K3Al2As3 in P21/m, Mn on Al's site | HSE06 (remark: further charges may be stable) | charge-state transition level (0/−) referenced to the VBM 0.49 eV | charge-state transition level (0/−) under the CBM 1.60 eV
NaPbB5O9 in P2_1/c, No. 14, oxygen-site fluorine, site 4e at 0.33 0.65 0.07 | r2SCAN with HSE06 band edges (remark: further charges may be stable) | charge-state transition level (+/0) referenced to the VBM 4.42 eV | charge-state transition level (+/0) under the CBM 1.53 eV | charge-state transition level (0/−) referenced to the VBM 4.75 eV | charge-state transition level (0/−) under the CBM 1.19 eV
zinc-blende indium monophosphide in F-43m, No. 216, phosphorus-on-indium antisite | r2SCAN+rVV10 with HSE06 band edges | charge-state transition level (2+/+) referenced to the VBM 0.78 eV | charge-state transition level (2+/+) under the CBM 0.64 eV | charge-state transition level (+/0) referenced to the VBM 1.04 eV | charge-state transition level (+/0) under the CBM 0.38 eV
Bi4V2O11 in P-1, Eu on Bi's site, site 2i at 0.25 0.47 0.66 | r2SCAN with HSE06 band edges | charge-state transition level (0/−) referenced to the VBM 2.22 eV | charge-state transition level (0/−) under the CBM 1.08 eV